ordered BaZn₀.₅Cd₁.₅O₃ (C2)
functional: DFT (PBEsol)
remark: doubtful: the cell and its end members may not have kept one structure
BaZn₂O₃–BaCd₂O₃ mixing energy (Immm endmembers as reference): 13.90 meV/atom